Computed values

triclinic InGa5As3Sb3 (P1, no. 1), mercury replacing gallium (site 4 of 5), on 1 of 20 sublattice sites by MACE-MPA-0+D3(BJ) (machine-learned potential) → energy of substitution 0.73 eV
WPd3Cu2 (P4/mmm) by PBEsol → single-crystal elastic constant C33 239.0 GPa, single-crystal elastic constant C44 126.6 GPa, ν_VRH 0.328, v_L (polycrystal) 4.995 km/s, transverse elastic wave velocity in the polycrystal 2.526 km/s, Debye temperature (elastic) 353.0 K
monoclinic Fe2Zr2CSi2 (C2/m, no. 12) by PET-OMat-S (machine-learned potential) → average volume per atom 13.7 Å³ per atom
trigonal Zr2Ta2AlC3 (P3m1, no. 156), neutral aluminum-site vacancy (next to 6 Al and 6 Zr), supercell size: 48 atoms, reference: pure elements by PBEsol → formation enthalpy 3.08 eV
monoclinic SrZn2Sn2 (P21/m, no. 11), (010) surface plane, 9.0 Å thick film by PBEsol+D3(BJ) → workfunction 3.83 eV
tetragonal Zr2MnIr2CuAl2 (P-4m2, no. 115), platinum replacing iridium (site 1 of 2), on 1 of 8 sublattice sites by HSE06 → energy of substitution -0.23 eV
Hf3VO8 (C2/m), neutral O vacancy (site 3 of 3), 36-atom cell, from the pure elements by r2SCAN → formation enthalpy 4.74 eV
tetragonal HfPd4Zn5 (P4/mmm, no. 123), (110) surface plane, 6.5 Å thick film by r2SCAN → calculated band gap 0.00 eV
GdTiO3 (Pnma), (001) surface, 8.0 Å film by r²SCAN+SOC (remark: doubtful: the cells may be in different spin or electronic states, so their differences needn't come from the stated change) → mean density of states in a window of roughly ±0.2 eV centred on E_F 0.253 states/eV per atom
cubic RhNiCuZn (F-43m, no. 216) by LDA (remark: doubtful: it includes the strain energy of another functional's geometry) → heat of formation -0.08 eV atom⁻¹
Si5GeSn4 (I-4m2), P substituting for Si (site 3 of 3), 1 in 15 by r2SCAN → a-axis lattice constant 4.207 Å, cell parameter along the c axis 29.42 Å, average distance from the impurity site to the 4 nearest atoms 2.545 Å, relative variation of the volume per atom 0.090 %
orthorhombic Fe3Ir13 (Amm2, no. 38), neutral iron-on-iridium antisite (site 3 of 7), in the iridium-rich limit, using a cell of 32 atoms by r²SCAN+rVV10 (remark: doubtful: it includes the strain energy of another functional's geometry) → formation enthalpy 0.03 eV
monoclinic Cd3Hg5Se8 (Pm, no. 6), indium replacing cadmium (site 1 of 3), on 1 of 6 sublattice sites by r2SCAN → calculated energy separation between the highest filled and lowest empty states 0.000 eV
Nb6WRh (I4/mmm), neutral Rh-on-Nb antisite (8-fold site), 32-atom cell, from the pure elements by PBEsol → formation enthalpy -0.53 eV
chalcopyrite silver gallium disulfide, platinum replacing gallium, on 1 of 8 sublattice sites by LDA (remark: doubtful: the moment doesn't fit the electron count, so bands are partly filled on this k-mesh) → net spin magnetisation per cell 0.502 μB, maximum site-projected spin moment 0.167 μB
Al3B2P4As (Cm), (010) surface, 5.3 Å film by r2SCAN → E_vac − E_CBM 5.25 eV